Computed values

## solid Ga(C5H10NOS)3 (C5H10NOS has SMILES CCN(CC)C(=O)[S-]), hypothetical molecular crystal built by substitution into the In analogue's structure, P-1, 2 f.u. per primitive cell
rev-vdW-DF2 results
mean Ga-O bond length: 2.106 Å
mean Ga-S bond length: 2.404 Å
shortest intermolecular O-H contact: 2.28 Å
shortest intermolecular S-H contact: 2.71 Å
shortest intermolecular H-H contact: 2.13 Å
shortest intermolecular Ga-C contact: 4.39 Å

## solid Ga(acac)(Me)2, hypothetical molecular crystal built by substitution into the In analogue's structure, P-1, 2 f.u. per primitive cell
rev-vdW-DF2 results
mean Ga-O bond length: 1.994 Å
mean Ga-C bond length: 1.965 Å
shortest intermolecular C-H contact: 2.77 Å
shortest intermolecular H-H contact: 2.37 Å
shortest intermolecular C-C contact: 3.54 Å
shortest intermolecular Ga-O contact: 3.10 Å

## solid Ga(dmap)2(Me), molecular crystal, space group P-1, 2 formula units per primitive cell
rev-vdW-DF2 results
mean Ga-O bond length: 1.890 Å
mean Ga-C bond length: 1.976 Å
mean Ga-N bond length: 2.263 Å
shortest intermolecular O-H contact: 2.30 Å
shortest intermolecular H-H contact: 2.27 Å
shortest intermolecular C-H contact: 2.84 Å

## solid Ga2(C4H7O2)2(Et)4 (C4H7O2 has SMILES CC(=O)C(C)[O-]), molecular crystal (hypothetical), prototype: Al analogue, space group: P-1, f.u. per primitive cell: 2, disorder: approximated by an ordered model
rev-vdW-DF2 results
mean Ga-O bond length: 2.142 Å
mean Ga-C bond length: 1.986 Å
shortest intermolecular O-H contact: 2.36 Å
shortest intermolecular C-H contact: 2.71 Å
shortest intermolecular H-H contact: 2.15 Å